DFT results

| formula | system | functional | remark | result |
|---|---|---|---|---|
| a free-standing (001) film of 2 cation layers cut from antipolar orthorhombic (Pbca) ZrO2 | indexed on a 10.1 × 5.3 × 5.1 Å cell, bare | r²SCAN+rVV10 | not checked against measurements; the film left that phase as it relaxed, and what it became depends on the search | mean bond length in cation layer 1 (counted from the surface, mean of both faces) 2.037 Å |
| a free-standing (-101) film of 8 cation layers cut from monoclinic (P21/c) HfO2 | with 3 × (O added as a peroxide) on each face per 35 Å² cell | r²SCAN+rVV10 | not checked against measurements | mean bond length in cation layer 1 (counted from the surface, mean of both faces) 2.137 Å; mean bond length in cation layer 2 (counted from the surface, mean of both faces) 2.135 Å; mean bond length in cation layer 3 (counted from the surface, mean of both faces) 2.124 Å; mean bond length in cation layer 4 (counted from the surface, mean of both faces) 2.125 Å |
| self-standing TiO2(100) film of 5 cationic layers derived from the bulk brookite structure | indexing cell: 9.2 × 5.4 × 5.1 Å, adsorbates: none | r²SCAN+rVV10 | not checked against measurements | mean bond length in cation layer 1 (counted from the face with the higher vacuum level) 1.862 Å; mean bond length in cation layer 2 (counted from the face with the higher vacuum level) 1.942 Å; mean bond length in cation layer 3 (counted from the face with the higher vacuum level) 1.944 Å; mean bond length in cation layer 4 (counted from the face with the higher vacuum level) 1.940 Å; mean bond length in cation layer 5 (counted from the face with the higher vacuum level) 1.852 Å |
| vacuum-separated Hf0.5Zr0.5O2 (011) slab containing 12 cation planes and constructed from the non-centrosymmetric orthorhombic structure (space group Pca2_1) | polarization along c, alternating Hf and Zr planes, 1 F⁻ adsorbed on the positive surface and as many O replaced by F on the negative surface per 37 Å² cell | r²SCAN+rVV10 | not checked against measurements | mean bond length in cation layer 1 (counted from the polarization's positive face) 2.075 Å; mean bond length in cation layer 2 (counted from the polarization's positive face) 2.134 Å; mean bond length in cation layer 3 (counted from the polarization's positive face) 2.143 Å; mean bond length in cation layer 4 (counted from the polarization's positive face) 2.140 Å; mean bond length in cation layer 5 (counted from the polarization's positive face) 2.140 Å; mean bond length in cation layer 6 (counted from the polarization's positive face) 2.139 Å |
| unsupported 8-cation-layer slab model of the (01-12) surface of α-Ga2O3 (corundum, R-3c) | indexed in a 5.0 × 5.0 × 13.4 Å basis, double-sided H2O adsorption, 1 per side per 27 Å² cell | r²SCAN+rVV10 | not checked against measurements | mean bond length in cation layer 1 (counted from the surface, mean of both faces) 1.966 Å; mean bond length in cation layer 2 (counted from the surface, mean of both faces) 1.988 Å; mean bond length in cation layer 3 (counted from the surface, mean of both faces) 1.981 Å; mean bond length in cation layer 4 (counted from the surface, mean of both faces) 1.984 Å |
| a free-standing (100) film of 8 cation layers cut from rock salt (Fm-3m) MgO | 2×2 cell, with 2 H2O taken up on each face per 35 Å² cell | r²SCAN+rVV10 | not checked against measurements | mean bond length in cation layer 1 (counted from the surface, mean of both faces) 2.101 Å; mean bond length in cation layer 2 (counted from the surface, mean of both faces) 2.096 Å; mean bond length in cation layer 3 (counted from the surface, mean of both faces) 2.093 Å; mean bond length in cation layer 4 (counted from the surface, mean of both faces) 2.093 Å |
| a free-standing (110) film of 7 cation layers cut from rock salt (Fm-3m) ZnO | bare | r²SCAN+rVV10 | not checked against measurements; it may have no barrier to the lower form; only metastable | mean bond length in cation layer 1 (counted from the surface, mean of both faces) 2.073 Å; mean bond length in cation layer 2 (counted from the surface, mean of both faces) 2.105 Å; mean bond length in cation layer 3 (counted from the surface, mean of both faces) 2.134 Å; mean bond length in cation layer 4 (counted from the surface, mean of both faces) 2.125 Å |
| isolated AlN(11-20) slab of 10 cation planes built from the P6_3mc wurtzite phase | uncapped, biaxial strain: -2% | r²SCAN+rVV10 | not checked against measurements | mean bond length in cation layer 1 (counted from the surface, mean of both faces) 1.804 Å; mean bond length in cation layer 2 (counted from the surface, mean of both faces) 1.870 Å; mean bond length in cation layer 3 (counted from the surface, mean of both faces) 1.876 Å; mean bond length in cation layer 4 (counted from the surface, mean of both faces) 1.872 Å; mean bond length in cation layer 5 (counted from the surface, mean of both faces) 1.872 Å |